{"formula": "hexagonal Zn2AgCa2P3", "sg": "P6_3/mmc, hexagonal", "case": "point defect P_Zn⁰, 48-atom cell, from the pure elements", "xc": "r²SCAN", "energy of formation [eV]": 2.71}
{"formula": "Si7C3", "sg": "I-4m2", "case": "neutral Si vacancy (site 3 of 4), 50-atom cell, C-rich", "xc": "mBEEF", "remark": "doubtful: it includes the strain energy of another functional's geometry", "energy of formation [eV]": -2.61}
{"formula": "orthorhombic Mo6Nb5Ti", "sg": "Immm, orthorhombic", "case": "point defect V_Nb⁰ (site 3 of 3), 24-atom cell, from the pure elements", "xc": "GGA-PBEsol", "energy of formation [eV]": 4.54}
{"formula": "rhombohedral AgPtF6", "sg": "R-3, rhombohedral", "case": "point defect H_i⁰, 32-atom cell, from the pure elements", "xc": "r²SCAN+SOC", "remark": "doubtful: it includes the strain energy of another functional's geometry", "energy of formation [eV]": -1.57}
{"formula": "AuCu5Sn5Bi", "sg": "P1", "case": "neutral Cu vacancy (site 3 of 5), 24-atom cell, from the pure elements", "xc": "GGA-PBEsol", "energy of formation [eV]": 0.26}
{"formula": "tetragonal PdPt6Ru", "sg": "P4/mmm, tetragonal", "case": "point defect V_Pd⁰, 32-atom cell, from the pure elements", "xc": "GGA-PBEsol", "energy of formation [eV]": 1.12}
{"formula": "hexagonal InSc4GeC2", "sg": "P-6m2, hexagonal", "case": "point defect Sc_Ge⁰, 32-atom cell, from the pure elements", "xc": "MS-B86bl", "remark": "doubtful: it includes the strain energy of another functional's geometry", "energy of formation [eV]": 1.91}
{"formula": "PtPd3Bi8", "sg": "R-3", "case": "neutral Bi interstitial, 24-atom cell, from the pure elements", "xc": "r²SCAN+SOC", "remark": "doubtful: it includes the strain energy of another functional's geometry", "energy of formation [eV]": 3.06}